Simulation summary

[DFT-r2SCAN] tetragonal CrRh8 (I4/mmm, No. 139), neutral Cr on the Rh site (CrRh) (next to 2 Cr and 10 Rh), 27-atom cell: density of states N(E) averaged over approximately EF ± 0.4 eV = 1.027 states/eV per atom, spin polarisation near the Fermi level = 16.41 %, net μ_spin per cell = 2.438 μB, largest local spin magnetic moment μ_spin = 2.586 μB
[PBEsol+D3(BJ)] Ge2Si3C3 (Pm), Al substituting for C (site 1 of 3), 1 in 12: density of states N(E) averaged over approximately EF ± 0.4 eV = 0.115 states/eV per atom
[DFT-PBEsol] monoclinic Ag2IrZn5 (C2/m, No. 12), neutral Zn on the Ir site (ZnIr), 32-atom cell: density of states N(E) averaged over approximately EF ± 0.4 eV = 0.295 states/eV per atom
[DFT-HSE06] θ-tantalum mononitride (P-6m2, No. 187), Cl on the N site (ClN), 1 in 18: density of states N(E) averaged over approximately EF ± 0.4 eV = 0.109 states/eV per atom
[DFT-r2SCAN] monoclinic Ba2CaGa4MgPt4 (C2/m, No. 12): density of states N(E) averaged over approximately EF ± 0.4 eV = 0.485 states/eV per atom
[r²SCAN+rVV10+SOC] tetragonal Bi2K2Sc2Se (I4/mmm, No. 139): density of states N(E) averaged over approximately EF ± 0.4 eV = 0.227 states/eV per atom
[DFT-PBEsol] hexagonal P3Sc4Te (P63/mmc, No. 194), Ta on the Sc site (TaSc) (3-fold site), 3.12% Ta: density of states N(E) averaged over approximately EF ± 0.4 eV = 0.287 states/eV per atom
[AM05] Ti5Sn3 (P63/mcm), As substituting for Sn, 16.7% As: density of states N(E) averaged over approximately EF ± 0.4 eV = 0.925 states/eV per atom
[rVV10] triclinic Mo3S5Se5Ta2 (P1, No. 1), Sb on the Mo site (SbMo) (next to 4 S and 2 Se), 1 in 6: density of states N(E) averaged over approximately EF ± 0.4 eV = 0.437 states/eV per atom
[optB88-vdW] monoclinic BInIrNi2 (P2/m, No. 10), Ga on the B site (GaB), 1 in 6: density of states N(E) averaged over approximately EF ± 0.4 eV = 0.526 states/eV per atom
[r²SCAN+D3(BJ)-ATM] tetragonal BiO2Y2 (I4/mmm, No. 139), N on the O site (NO), 1 in 10 (remark: doubtful): density of states N(E) averaged over approximately EF ± 0.4 eV = 0.135 states/eV per atom
[AM05] Ca2InBi5 (I4/mmm), neutral Ca-on-Bi antisite (next to 6 Bi, 4 Ca and 2 In), 32-atom cell: density of states N(E) averaged over approximately EF ± 0.4 eV = 0.522 states/eV per atom
[DFT-r2SCAN] tetragonal Al5NbNiRu5 (I-4m2, No. 119), neutral Al-site vacancy (VAl) (site 3 of 3), 24-atom cell: density of states N(E) averaged over approximately EF ± 0.4 eV = 0.586 states/eV per atom
[DFT-r2SCAN] cubic Ba2CrO6Zr (Fm-3m, No. 225), Mo on the Cr site (MoCr), 1 in 4: density of states N(E) averaged over approximately EF ± 0.4 eV = 0.191 states/eV per atom, spin polarisation near the Fermi level = 99.74 %, net μ_spin per cell = 8 μB, largest local spin magnetic moment μ_spin = 2.310 μB
[DFT-PBEsol] AlB2-type ZrB2 (P6/mmm), Co substituting for Zr, 1 in 8: density of states N(E) averaged over approximately EF ± 0.4 eV = 0.242 states/eV per atom, spin polarisation near the Fermi level = -21.06 %, net μ_spin per cell = 1.597 μB, largest local spin magnetic moment μ_spin = 1.339 μB
[DFT (LDA)] orthorhombic B6CaCr2 (Immm, No. 71), neutral B-site vacancy (VB) (site 1 of 2), 27-atom cell: density of states N(E) averaged over approximately EF ± 0.4 eV = 0.414 states/eV per atom
[HISS] monoclinic C5OZr6 (C2/m, No. 12): density of states N(E) averaged over approximately EF ± 0.4 eV = 0.163 states/eV per atom
[WC] tetragonal GeSe4Ti (I41/a, No. 88): density of states N(E) averaged over approximately EF ± 0.4 eV = 0.379 states/eV per atom
[optB88-vdW] tetragonal MgMn2Rh3 (P4/mmm, No. 123), neutral Rh on the Mn site (RhMn), 24-atom cell: density of states N(E) averaged over approximately EF ± 0.4 eV = 0.941 states/eV per atom, spin polarisation near the Fermi level = 42.66 %, largest local spin magnetic moment μ_spin = 3.369 μB
[DFT-r2SCAN] tetragonal ditantalum silicide (I4/mcm, No. 140), Fe on the Si site (FeSi), 1 in 8: density of states N(E) averaged over approximately EF ± 0.4 eV = 0.541 states/eV per atom
[r²SCAN+rVV10] rhombohedral CoNi (R-3m, No. 166): density of states N(E) averaged over approximately EF ± 0.4 eV = 0.996 states/eV per atom, spin polarisation near the Fermi level = -72.99 %, largest local spin magnetic moment μ_spin = 1.909 μB [experimental value: CoNi (Fm-3m): ordered moment 1.8 μB (for Co, neutron diffraction)]
[DFT-r2SCAN] orthorhombic Hf2N3Y (Immm, No. 71), neutral Hf on the Y site (HfY), 30-atom cell: density of states N(E) averaged over approximately EF ± 0.4 eV = 0.265 states/eV per atom
[vdW-DF2] tetragonal AuLa2Ni4Sb3 (P-4m2, No. 115), neutral interstitial Sb (Sb_i), 30-atom cell: density of states N(E) averaged over approximately EF ± 0.4 eV = 0.541 states/eV per atom
[PBEsol+U] delafossite CoO2Pd (R-3m, No. 166), Rh on the Pd site (RhPd), 14.3% Rh: density of states N(E) averaged over approximately EF ± 0.4 eV = 0.253 states/eV per atom
[MVS] monoclinic C6Ti5Zr (C2/m, No. 12), neutral C-site vacancy (VC) (site 1 of 2), 36-atom cell: density of states N(E) averaged over approximately EF ± 0.4 eV = 0.183 states/eV per atom
[r²SCAN+D3(BJ)] 1T-vanadium disulfide, Fe on the vanadium site (Fe_V), 25% Fe (remark: doubtful): density of states N(E) averaged over approximately EF ± 0.4 eV = 0.343 states/eV per atom, spin polarisation near the Fermi level = 69.04 %, net μ_spin per cell = 1.038 μB, largest local spin magnetic moment μ_spin = 1.177 μB
[GAM] D03 Fe3Co (Fm-3m): density of states N(E) averaged over approximately EF ± 0.4 eV = 0.528 states/eV per atom, spin polarisation near the Fermi level = -46.68 %, largest local spin magnetic moment μ_spin = 2.727 μB, magneto-crystalline anisotropy energy per atom (positive values indicate an easy axis) = 0.000 meV/atom, MAE density (easy axis if positive) = 0.000 MJ/m³, orbital moment of the most magnetic element = 0.053 μB
[SG4] Pt12AuSb3 (P4/mmm), Zn substituting for Pt (site 1 of 5), 1 in 24: density of states N(E) averaged over approximately EF ± 0.4 eV = 0.549 states/eV per atom
[optB88-vdW] rhombohedral Cu2Ni3Ru2 (R-3m, No. 166): density of states N(E) averaged over approximately EF ± 0.4 eV = 1.192 states/eV per atom, spin polarisation near the Fermi level = -35.56 %, largest local spin magnetic moment μ_spin = 0.633 μB
[DFT-PBEsol] monoclinic Cu2O4Y (C2/c, No. 15), P on the O site (PO), 1 in 16 (remark: doubtful: it relaxed to a cell whose proportions differ from the given one's by over 8%): density of states N(E) averaged over approximately EF ± 0.4 eV = 0.339 states/eV per atom, spin polarisation near the Fermi level = 11.60 %, net μ_spin per cell = 2.569 μB, largest local spin magnetic moment μ_spin = 0.454 μB
[DFT-PBEsol] monoclinic MoN6Sc5 (C2/m, No. 12), F on the N site (FN) (site 2 of 2), 1 in 18: density of states N(E) averaged over approximately EF ± 0.4 eV = 0.328 states/eV per atom
[OFR2] cubic IrTa3 (Pm-3n, No. 223), Pt on the Ir site (PtIr), 1 in 8: density of states N(E) averaged over approximately EF ± 0.4 eV = 0.606 states/eV per atom